Crystal & Symmetry & System & Method & Remark & Result & measured \\
\hline
Bi₆HfO₁₆P₂ & No. 5 & interstitial Hf, at the defect's most favorable μ limit & r2SCAN with HSE06 band edges & further charges may be stable & energy of formation for net charge +5 with the electron chemical potential at the VBM -5.70 eV; energy of formation for net charge +4 with the electron chemical potential at the VBM -5.01 eV; energy of formation for net charge +3 with the electron chemical potential at the VBM -2.93 eV; energy of formation for net charge +2 with the electron chemical potential at the VBM -0.94 eV; energy of formation for net charge +1 with the electron chemical potential at the VBM 2.71 eV; energy of formation for net charge 0 with the electron chemical potential at the VBM 6.77 eV & - \\
Al₂CaSiO₆ & No. 9 & P-for-Si substitution, at the defect's most favorable μ limit & r2SCAN with HSE06 band edges & - & formation energy with the Fermi level at midgap 0.99 eV & - \\
pyrochlore Ti₂Lu₂O₇ & - & - & r²SCAN & - & E above hull 19 meV atom⁻¹; cohesion energy 7.04 eV atom⁻¹; D_calc 7.41 g/cm3 & density 7290 kg/m³, or 7.29 g/cm³ \\
Sr2InNbO6 & P21/c & (10-1) surface, ending in O over O and O, from the bulk band edges & HSE06 & - & ionization potential (IP) 7.4 eV & - \\
ordered Cd₀.₅Zn₀.₅Te & No. 8 & Zn antisite on the Cd site, 2a site (0.24, 0, 0.91), most favorable growth conditions for the defect & r2SCAN+rVV10 with HSE06 band edges & - & energy of formation for net charge 0 with the electron chemical potential at the VBM -0.01 eV & - \\
(10-10)-oriented Cr₂N surface & No. 162 & top layer half a plane of Cr₂N, then Cr₂N and Cr₂N & r²SCAN & - & work function φ 3.8 eV & Cr2N (P-31m): work function 3.45 eV (film, 298 K, ion-plasma coating on steel, glow-discharge cleaned, contact potential difference) \\
Fe3Co & P4/mmm & (100) surface, ending in 2 Fe over FeCo & r²SCAN & - & work function φ 4.9 eV & - \\
Mg2GeS4 & Pnma & Mg vacancy, site 4c at 0.23 0.25 0.5 & r2SCAN with HSE06 band edges & further charges may be stable & (+2/0) CTL above the VBM 0.71 eV; (+2/0) CTL below the CBM 2.78 eV; (0/−1) CTL above the VBM 1.27 eV; (0/−1) CTL below the CBM 2.22 eV; (−1/−2) CTL above the VBM 1.34 eV; (−1/−2) CTL below the CBM 2.15 eV & - \\